crystal	symmetry	case	method	remark	result
AuB2	P6/mmm, no. 191	-	DFT-HSE06	-	density of states within about 0.4 eV of the Fermi level 0.235 states/eV per atom
LuScNAs	P2/m, no. 10	(1+1) SL	vdW-DF-cx	-	density of states within about 0.4 eV of the Fermi level 0.228 states/eV per atom
Cd2TeSSe4	C2/m	1 + 1 superlattice	DFT-r2SCAN	-	density of states within about 0.4 eV of the Fermi level 0.154 states/eV per atom
YZn2Ga2	P4/nmm, no. 129	-	DFT-PBEsol	-	density of states within about 0.4 eV of the Fermi level 0.252 states/eV per atom
Ta3Nb3GaPt	R3	1 + 1 superlattice	DFT-PBEsol	-	density of states within about 0.4 eV of the Fermi level 1.125 states/eV per atom
W4RuRhAg2	Pmma, no. 51	(2+2) SL	v2-sregTM	-	density of states within about 0.4 eV of the Fermi level 0.743 states/eV per atom
3R-NbS2	R3m	-	HSE12	-	density of states within about 0.4 eV of the Fermi level 0.574 states/eV per atom
In4Bi	P-3m1, no. 164	-	rSCAN	doubtful: differences from other cells or methods may come from unequal k-meshes, smearings or other settings	density of states within about 0.4 eV of the Fermi level 0.442 states/eV per atom
CoNiAlSi2	P2/m, no. 10	(1+1) SL	DFT-r2SCAN	-	density of states within about 0.4 eV of the Fermi level 0.229 states/eV per atom
MnIr2Co	P4/mmm	-	HISS	-	density of states within about 0.4 eV of the Fermi level 0.497 states/eV per atom; spin polarisation near the Fermi level 17.60 %; largest spin moment on one atom 3.857 μB
ordered Zr0.5Ti0.5NiPd	Cmm2, no. 35	(2+2) SL	DFT-r2SCAN	-	density of states within about 0.4 eV of the Fermi level 0.697 states/eV per atom
GdErB3C2	Amm2, no. 38	(1+1) SL	DFT-r2SCAN	-	density of states within about 0.4 eV of the Fermi level 0.327 states/eV per atom; spin polarisation near the Fermi level -16.98 %; largest spin moment on one atom 6.957 μB
cubic perovskite BaPbO3	-	-	r²SCAN-L	-	density of states within about 0.4 eV of the Fermi level 0.499 states/eV per atom
Zr2Mn2Zn6CuHg	R3m, no. 160	(1+1) SL	DFT-HSE06	-	density of states within about 0.4 eV of the Fermi level 0.455 states/eV per atom; spin polarisation near the Fermi level -62.00 %; largest spin moment on one atom 3.943 μB
AlB2-type NbB2	-	-	TPSS	-	density of states within about 0.4 eV of the Fermi level 0.345 states/eV per atom
ordered NiPdGe0.5Si0.5	P4mm, no. 99	(1+1) SL	DFT-PBEsol	-	density of states within about 0.4 eV of the Fermi level 0.465 states/eV per atom